First-principles data

## alpha-Al2O3 (R-3c), Y_Al–C_Al center, most favourable atomic arrangement for each defect charge
DD-r²SCAN results
remark: not checked against measurements
relaxation volume (charge 0): 13.4 Å³

## Cu3Al (Pmmn), free-standing 0.74 nm diameter [001] nanowire, with the a axis shorter than b, 16 atoms per repeat, as Al4Cu12, 300 K, current along the wire
RPBE on rescaled r²SCAN geometries results
remark: not checked against measurements
ballistic conductance: 4.65 G₀
ballistic conductance per cross-sectional area: 0.801 ×10¹⁵ S/m²
ratio to the bulk's ballistic conductance per area: 0.855
ratio to the bulk's conductivity (at the same constant relaxation time): 0.675

## the gas-phase protolysis MoO2F2 + H2O2 → MoO2(OOH)F + HF
r²SCAN-D4//ωB97X-D3(BJ) results
remark: the same calculation in ωB97M-V missed its lab check on activation energies
activation enthalpy at 298 K (from separated reactants, singlet path): 7.6 kJ/mol

## GaAs, W_Ga defect, defect charge +1, spin quantum number 1, point symmetry close to -43m (Td)
DD-PBE0 on HSE06 geometries results
net spin on all the As atoms: 0.15 electrons
net spin on all the Ga atoms: 0.31 electrons
net spin on all the W atoms: 1.53 electrons

## m-phase HfO2(001) on an amorphous SiO2 layer, O atom (bonded to 2 Si at 1.67 to 1.71 Å and 1 Hf at 2.79 Å; 5.0 Å from the defect's centre; 1.1 Å into the amorphous SiO2 from the interface) at an O vacancy (charge +2; 2.5 Å into the monoclinic HfO2 from the interface) in a stack
r²SCAN ΔSCF on HSE06 geometries results
remark: atoms' shifts narrowly missed their lab check; one small model of the interface; includes this model's interface dipole
core-level O 1s binding-energy shift (relative to the mean line inside the monoclinic HfO2 without the defect): 2.24 eV

## zinc-blende AlP (F-43m), Pb_Al defect
DD-RSH-CAM results
remark: a lower state may be missing; a charge may not be stable; a further charge may be stable; this method missed its lab check
lowest stable charge: -1 e

## loss of one O atom from adsorbed N2O to the Ir(111) surface, leaving N2* and O*, at a PF3 precoverage of 2.9 per nm², supercell area of 1.03 nm²
RPBE//rev-vdW-DF2 results
remark: not checked against measurements
reaction energy (each species adsorbed separately): -2.19 eV

## hexagonal TaSi2 (P6222), interstitial N (N_i) diffusion
r²SCAN results
remark: not checked against measurements; a lower path may have been missed
migration barrier for diffusion in three dimensions (without zero-point energy): 1.18 eV
migration barrier for diffusion in three dimensions (with zero-point energy): 1.15 eV

## isolated Ag atom adsorbed at the B-type ledge of Ru(0001) (triangular microfacet geometry)
transition-state theory on r²SCAN+rVV10 with PBEsol's prefactor results
remark: this method missed its lab check on barriers; the slab's magnetism may be an artefact; only a scale, as the barrier is under 3 kT
rate per path of hopping on the terrace (25 °C): 6e+10 s⁻¹
rate per path of hopping on the terrace (100 °C): 1.1e+11 s⁻¹
rate per path of hopping on the terrace (250 °C): 2.2e+11 s⁻¹
rate per path of hopping on the terrace (400 °C): 3.2e+11 s⁻¹

## 4H-SiC, P_Si–Be_Si center, 4H polytype, charge -1, Cs symmetry, atom: the defect's P, with 4 C as neighbours
PBEsol at r²SCAN's lattice results
single-atom (Einstein) wavenumber (stiffest axis, with all other atoms held): 536 cm-1

## amorphous mixed oxide of indium, gallium and zinc in the atomic proportions 2:3:1, Ga atom (bonded to 4 O; to 5 O without the defect; 3.01 Å from the defect) at interstitial H (charge -1; as H on metal; nearest metals Ga at 1.9 Å, In at 1.9 Å, Ga at 3.0 Å, Ga at 3.2 Å and Ga at 3.3 Å)
r²SCAN results
remark: such values missed their lab check; a learned potential made the glass; usually not the lowest form at this charge
quadrupole coupling C_Q of ⁷¹Ga: -7.6 MHz
field-gradient asymmetry η: 0.82

## bare Al(111) surface, ordered monolayer of the amine C18H39N (R-NH2 → RNH2*, R = octadecyl), Γ = 4.15 molecules nm⁻², 2/cell
BEEF-vdW on rev-vdW-DF2 geometries results
remark: not checked against measurements; a thicker slab binds a little more weakly
reaction energy per molecule (from the uncoated surface and the gas, negative if favourable): -1.60 eV

## clean β-Ga2O3 (010) surface, ordered monolayer of the carboxylic acid C5H10O2 (R-COOH → RCOO* + H*, R = butyl, H* on a surface anion), Γ = 2.91 molecules nm⁻², 2/cell
optB88-vdW on rev-vdW-DF2 geometries results
remark: not checked against measurements; the uncoated surface has a lower, rebuilt form
reaction energy per molecule (from the uncoated surface and the gas, negative if favourable): -3.09 eV

## Sc:ZrO2 in the antipolar Pbca phase, 12.5 cation% Sc, with compensating V_O on 3.12% of O sites, coherent with the (111) plane of the polar phase at 0% biaxial strain, in its own most stable orientation, one SQS supercell (Zr28Sc4O62)
r²SCAN+rVV10 results
remark: not checked against measurements
calculated band gap (counting any defect levels): 4.13 eV

## a-InGaO (In:Ga = 1:1), O atom (of a hydroxyl; neighbours Ga at 2.06 Å (which has 5 O), In at 2.24 Å (4 O), In at 2.30 Å (5 O); H at 0.977 Å; 0.98 Å from the defect) at interstitial H (charge -1; as a hydroxyl; nearest metals Ga at 2.6 Å, In at 2.7 Å, In at 2.9 Å, In at 2.9 Å and Ga at 2.9 Å)
r²SCAN results
remark: such values missed their lab check; a learned potential made the glass; metals trap two of the electrons, and in HSE06 such forms are almost never as stable as charge +1
quadrupole coupling C_Q of ¹⁷O: -6.24 MHz
field-gradient asymmetry η: 0.18

## a Ga vacancy with added H near the interface of amorphous HfO2 on amorphous InGaZnO4, 1.0 Å into the amorphous InGaZnO4 from interface 1
HSE06 results
remark: one site in one model; includes a wider rearrangement of the stack; the defect moves or rebonds away from this site; not checked against measurements
binding energy (positive if bound) relative to a free H atom (Fermi level at the CBM of amorphous InGaZnO4): 4.06 eV

## a-WO3, reaction W-O + HBr → W-Br + H-O of one molecule with one W-O bond, at one 1.7 Å bond picked for a low transition state, with the attacked W bonded to 4 O, and the leaving O to 1 W
r²SCAN+rVV10 results
remark: this method missed its lab check on reaction energies; a learned potential made the glass; other bonds change too; its cells are open ones, with large voids; the search is unsure in glasses with a metal; the molecule splits at another bond first; the attacked bond doesn't fully break
free energy of reaction (each gas at 1 bar, 25 °C): -0.67 eV
free energy of reaction (each gas at 1 bar, 400 °C): -0.08 eV
free energy of reaction (each gas at 1 bar, 900 °C): 0.67 eV

## near-interface C dangling bond backed by three Si, Al2O3 on 4H-SiC(0001), 0.9 Å into the 4H-SiC from interface 2, the C face, (000-1), of 4H-SiC against Al2O3, total charge +1, reaction: C-H → bare C + H in a nearby bond
HISS + transition-state theory with a kT/h prefactor results
remark: one path at one site in one model; the bonds that change differ from those named; the same calculation in HSE06 missed its lab check
log10 of the zero-point-corrected reverse rate per second (at 125 °C): -23.6
log10 of the zero-point-corrected reverse rate per second (at 400 °C): -8.4

## IrSi (Pnma), free-standing 0.86 nm diameter [001] nanowire, 26 atoms per repeat, as Ir13Si13
RPBE on rescaled r²SCAN geometries results
remark: not checked against measurements
excess energy over the bulk crystal (0 K): 0.791 eV/atom
excess energy per nominal surface area (0 K): 1.90 J/m²

## orthorhombic Si2CN4 (Aea2), Bi_C defect
r²SCAN results
distance from the Bi atom to its nearest neighbour, N (charge 0): 2.05 Å
displacement of the Bi atom from the lattice site (charge 0): 1.20 Å
distance from the Bi atom to its nearest neighbour, N (charge -1): 2.03 Å
displacement of the Bi atom from the lattice site (charge -1): 1.08 Å
distance from the Bi atom to its nearest neighbour, N (charge -2): 2.09 Å
displacement of the Bi atom from the lattice site (charge -2): 1.33 Å

## OH-covered monoclinic HfO2(-111) (2.3 terminal OH nm⁻², 2.3 bridging OH nm⁻²), band of the bend of OH bonded to two Hf (the 6th highest in wavenumber of 7 such; 2 modes per cell) at the reacting site before the step O-H* + O-Hf(OH)3* → (O)2Hf(OH)2* + H2O (earlier: HfCl4 binds at O-H and loses Cl as HCl, then H2O replaces the grafted group's Cl with OH, releasing HCl (three times)), 1.3 nm² surface cell
r²SCAN+rVV10 results
share of the named motion in the band: 34 %

## aqueous [Ba(C4H5O6)(H2O)8]⁺ ion, tricapped trigonal prismatic, singlet, ligand bound by 1 carboxyl O, protonated at alcohol O ×2 and carboxyl O; ligand, in any protonation state: L-tartrate
ωB97M-V/SMD//B3LYP-D4 with no outer waters results
Wiberg bond order from Ba to the ligand's carboxyl O: 0.05
lowest Wiberg bond order from Ba to water: 0.03
highest Wiberg bond order from Ba to water: 0.04

## the gas-phase protolysis NbCl2F3 + HCl → NbCl3F2 + HF
ωB97X-D3(BJ) results
Nb-Cl distance (new bond in the first product): 2.26 Å
Nb-Cl Mayer bond order (new bond in the first product): 1.11
Hirshfeld charge on the Nb in the first product: 0.87 e
H-F distance (new bond in the second product): 0.93 Å
H-F Mayer bond order (new bond in the second product): 0.97

## F_O in amorphous In-Ga-Zn-O (In:Ga:Zn = 10:1:1)
r²SCAN results
remark: a learned potential made the glass; not checked against measurements; a lower hop is often missed; one hop doesn't show how mobile it is; the sites that gave a value needn't be typical
standard deviation over sites of the lowest single-hop barrier (charge +1, F moves to another place): 0.48 eV